First-principles data

DFT (PBE) predicts that rutile germanium dioxide in P4₂/mnm, No. 136 (+1.6% axial strain in the [100] direction) (remark: without LO-TO splitting) has a highest zone-center phonon frequency of 779 cm-1. In experiments on unstrained GeO2 (rutile, P42/mnm), the highest zone-centre phonon is 870 cm⁻¹ (single crystal, B2g, Raman).
PBE+D3(BJ) predicts that NbScSe₄ in P6̄m2, No. 187 (remark: without LO-TO splitting) has a highest zone-center phonon frequency of 280 cm-1.
DFT (PBE) predicts that an isolated sheet of molybdenum diselenide (lattice fixed to that of MoS₂) (remark: without LO-TO splitting) has a highest zone-center phonon frequency of 352 cm-1.
DFT (PBEsol) gives CsCl-type InPd (remark: without LO-TO splitting) a highest zone-center phonon frequency of 145 cm-1.